Calculated properties

crystal	symmetry	case	functional	remark	result
Cs2Rb2AuBr3	Cmmm	-	optB88-vdW	doubtful: it includes the strain energy of another functional's geometry	enthalpy of formation -1.6 eV atom⁻¹
SnGe5	Imm2	-	DFT-PBEsol	-	V/N 25 Å3/atom
VPd7	I4/mmm	uniaxial [110] strain of -1%	DFT-HSE06	without LO-TO splitting	highest phonon wavenumber at q = 0 (without LO–TO splitting) 239 1/cm
Mg3Au3Ge	R-3m	-	mBEEF	-	enthalpy of formation -0.5 eV atom⁻¹
Ba2GeSe4	Ama2	biaxial ε∥ = -1.6%, (001) plane	DFT-r2SCAN	-	largest Ba–ligand distance in the first coordination shell 3.922 Å; out-of-plane strain normal to (001) 1.222 %
Cs2PdF3Cl	Amm2	-	DFT-PBEsol	-	V/N 26 Å3/atom
brownmillerite Sr2In2O5	Ima2	ε = +2% along [001], all other strain components zero	HISS	-	theoretical band-gap energy 3.0 eV
K2CdCl4	C2/m	-	DFT-PBEsol	-	total (electronic + ionic) dielectric constant 8
ErGeS	P4/nmm	-	MACE-MPA-0 (machine-learned potential)	-	bulk modulus K 83 GPa
ordered InBr0.75Cl0.25	Cm	-	DFT-PBEsol	-	CBM effective mass 0.19 m₀
AgAlSnSe4	I-4	-	PBEsol+D3(BJ)	-	V/N 25 Å3/atom
BaAg2SiSe4	I-42m	biaxial ε∥ = +1%, (001) plane	DFT-HSE06	-	out-of-plane strain normal to (001) -1.373 %
paramontroseite VO2	Pnma	-	DFT-PBEsol	-	magnetic moment 0.3 Bohr magnetons per atom
ordered Sc0.25Al0.75N	Pm	-	DFT-r2SCAN	-	mean Sc-site bond distance (CN = 4) 2.064 Å
LiTi2C	R3m	-	DFT-r2SCAN	-	V/N 15 Å3/atom
ordered MgP0.5Sb1.5	Cmc2_1	-	N12	-	V/N 30 Å3/atom
ZrSn2GeO8	I-4	-	DFT-HSE06	-	theoretical min. direct gap 4.086 eV
Rh3AuAl4	P4/mmm	-	DFT (LDA)	doubtful: it includes the strain energy of another functional's geometry	enthalpy of formation -0.9 eV atom⁻¹
Sc2MgO4	R3m	-	rigid-ion Morse (force field)	-	Hill shear modulus 52.10 GPa; polycrystalline Young's modulus (Hill) 141.2 GPa; elastic stiffness constant C11 264.6 GPa; elastic stiffness constant C12 197.6 GPa; elastic stiffness constant C13 86.13 GPa; elastic stiffness constant C33 226.1 GPa
Sc3Se2Te2	C2/m	-	r²SCAN+D3(BJ)	-	D(E) averaged from about 0.2 eV below to about 0.2 eV above EF 0.391 states/eV per atom
ordered ZrS0.5Se0.5Te	Pm	-	r²SCAN+rVV10	-	enthalpy of formation -1.4 eV atom⁻¹
BaAu2O2	I4_1/amd	-	DFT-PBEsol	-	V/N 19 Å3/atom
IrAu3	Pm-3m	-	SevenNet-0 (machine-learned potential)	-	V/N 17 Å3/atom
ordered K0.5Na0.5Mg0.25Zn0.75P	Fmm2	-	DFT-HSE06	-	V/N 22 Å3/atom
ordered Cd0.5Zn0.5S0.25Te0.75	Pmm2	-	DFT (LDA)	-	theoretical min. direct gap 0.453 eV
Ir2PdLi3	Cmmm	in the unit cell of Ir2PdZn3	DFT-HSE06	-	theoretical band-gap energy 0.0 eV
Sb2SO6	C2/c	-	DFT-HSE06	doubtful: it includes the strain energy of another functional's geometry	enthalpy of formation -1.3 eV atom⁻¹
Rb2CaThO4	P2/m	+1.2% biaxial strain in the (010) plane	DFT-r2SCAN	-	total (electronic + ionic) dielectric constant 14
Ag3AuS2	R-3m	-	DFT-HSE06	-	theoretical band-gap energy 2.8 eV
TeS	P6_3mc	-	DFT-r2SCAN	-	V/N 40 Å3/atom
Ni2InSb	P-6m2	-	BLYP	-	enthalpy of formation -0.1 eV atom⁻¹
Au2In2B	Immm	-	DFT-HSE06	-	enthalpy of formation 0.4 eV atom⁻¹